According to r2SCAN+D3(BJ), trigonal ordered HfS1.5Te0.5 (space group P3m1) has a cell volume per atom of 24.3 Å^3/atom.
According to PBEsol, orthorhombic IrCo5Ni intermetallic (space group Cmmm) has a theoretical density of 11.81 g/cm³, an avg. NN distance rNN of 2.454 Å, a lattice parameter a of 3.550 Å, a lattice parameter b of 24.50 Å and a lattice parameter c of 3.529 Å.
At the OFR2 level, corundum-type vanadium trioxide (+3.38% shear deformation between [0001] and [11-20]) shows a magnetization M of 0.80 μB/atom.
According to HSE12s, monoclinic F2H4K3Tl3 (space group C2) has a computed electronic band gap of 0.24 eV.
At the HSE06+D3 level, monoclinic CdFO2Sb (space group P2_1/m) (uniaxially strained by -2% along [010]) shows a computed electronic band gap of 3.11 eV.
According to AM05, monoclinic BrCa4ClH6 (space group C2/m) has a hole effective mass mh* harmonically averaged over directions of 0.209 m_0.
At the r2SCAN level, rhombohedral C5Si4Ti (space group R3m) (uniaxially strained by +1% along [1-100]) shows a computed electronic band gap of 1.25 eV.
At the rVV10 level, cubic krypton (space group Fm-3m) (at 8 gigapascals) (remark: doubtful) shows a hole effective mass mh* harmonically averaged over directions of 0.905 m_0.
At the HSE06 level, rhombohedral H4MnNS6Sb3 (space group R3) shows a magnetization M of 0.33 μB/atom.
According to r2SCAN, tetragonal UCoGa5 intermetallic (space group P4/mmm) has an average DOS within approximately ±0.2 eV of the Fermi level of 0.459 states/eV per atom.
According to HSE06, orthorhombic AuAg4In intermetallic (space group Cmmm) has a softest optical mode frequency at q = 0 (negative if unstable) of 65.37 1/cm.
At the PBEsol+D3 level, C22H32O4 (space group P-1) shows a computed Eg^dir of 2.855 eV.
At the PBEsol level, orthorhombic titanium carbide (Ti3C) (space group Pnma) shows an average DOS within approximately ±0.4 eV of the Fermi level of 0.839 states/eV per atom, a modulus of rigidity (Hill average) of 91.74 GPa, an E_Hill of 231.5 GPa, a Poisson's ratio from the Hill-averaged bulk and shear moduli of 0.262, a longitudinal sound speed in the polycrystalline material of 7.548 km s⁻¹ and a polycrystalline transverse sound velocity of 4.289 km s⁻¹.
According to r2SCAN, PdNiCuSb (space group Pmmm) has a formation enthalpy of -0.10 eV/atom.
At the PBEsol level, Rh5Pt4 (space group I4/mmm) (-0.75% uniaxial strain along [110]) shows an average DOS within approximately ±0.2 eV of the Fermi level of 1.699 states/eV per atom, a strain energy of 0.712 meV/atom and a σ_uniaxial (tensile > 0) of -2.066 GPa.
According to PET-OMat-S (machine-learned potential), orthorhombic Cu5Ir intermetallic (space group Amm2) (remark: without LO-TO splitting) has a highest Γ-point phonon frequency of 246 1/cm.